{"formula": "orthorhombic intermetallic Y3Sc2Zn3", "sg": "Immm, orthorhombic", "xc": "r2SCAN", "average net Bader charge per Y atom [e]": 1.40, "average net Bader charge per Zn atom [e]": -1.72}
{"formula": "rhombohedral Sr2EuV2O8 (strontium europium vanadium oxide)", "sg": "R-3m, rhombohedral", "xc": "r2SCAN", "average net Bader charge per Sr atom [e]": 1.65, "average net Bader charge per Eu atom [e]": 1.75, "average net Bader charge per V atom [e]": 2.22, "average net Bader charge per O atom [e]": -1.19}
{"formula": "tetragonal intermetallic Nb2WGa2", "sg": "P4/mbm, tetragonal", "xc": "r2SCAN", "average net Bader charge per Nb atom [e]": 0.95, "average net Bader charge per W atom [e]": -0.24, "average net Bader charge per Ga atom [e]": -0.83}
{"formula": "tetragonal intermetallic Rh3PdPt4", "sg": "I4/mmm, tetragonal", "xc": "r2SCAN", "average net Bader charge per Rh atom [e]": 0.22, "average net Bader charge per Pd atom [e]": 0.09, "average net Bader charge per Pt atom [e]": -0.19}
{"formula": "hexagonal intermetallic CaLaMg14", "sg": "P-6m2, hexagonal", "xc": "r2SCAN", "average net Bader charge per Ca atom [e]": 1.16, "average net Bader charge per La atom [e]": -0.97, "average net Bader charge per Mg atom [e]": -0.01}
{"formula": "cubic Ra2NiNpO6 (radium nickel neptunium oxide)", "sg": "Fm-3m, cubic", "xc": "r2SCAN+U", "average net Bader charge per Ra atom [e]": 1.63, "average net Bader charge per Ni atom [e]": 1.35, "average net Bader charge per Np atom [e]": 2.70, "average net Bader charge per O atom [e]": -1.22}
{"formula": "tetragonal intermetallic YPdGa2Al", "sg": "I-4m2, tetragonal", "xc": "r2SCAN", "average net Bader charge per Y atom [e]": 1.68, "average net Bader charge per Pd atom [e]": -1.11, "average net Bader charge per Ga atom [e]": -1.02, "average net Bader charge per Al atom [e]": 1.48}
{"formula": "orthorhombic O14P5Y", "sg": "Pnma, orthorhombic", "xc": "r2SCAN", "average net Bader charge per Y atom [e]": 2.45, "average net Bader charge per P atom [e]": 3.88, "average net Bader charge per O atom [e]": -1.56}